First-principles data

With WC, we obtain for a (001)-oriented bcc mercury surface (3.8 Å film) a computed band gap of 1.3 eV. As measured, bulk Hg (solid, R-3m) has a band gap of 0 eV (a metal, no gap).
Calculations on a (001)-oriented α-molybdenum disilicide surface (15.7 Å film) with r2SCAN yield a work function of 4.6 eV. In experiments on MoSi2 (I4/mmm), the work function is 4.73 eV.
Calculations on SnCu4Mg (F-43m, #216) with revTPSS yield a DOS near EF (about ±0.4 eV) of 0.198 states/eV per atom.
With SevenNet-l3i5 (machine-learned potential), we obtain for a (101)-oriented silver(I,III) oxide surface (P42/mmc, #131) (11.1 Å film) a γ_surf of 0.4 J/m^2.
With PBE, we obtain for the (11-20) surface of YInAl2N4 (R3m) (6.3 Å film) an IP of 4.1 eV.
With PBEsol, we obtain for a (010)-oriented Mg4Se3Te surface (Cm, #8) (10.8 Å film) a γ_surf of 0.4 J/m^2.
Calculations on Pd2BaP2 (Fmmm, #69) with PBEsol yield a DOS near EF (about ±0.4 eV) of 0.390 states/eV per atom.
With PBEsol, we obtain for a (100)-oriented bismuth(III) selenide surface (Pnma, #62) (11.7 Å film) a γ_surf of 0.1 J/m^2.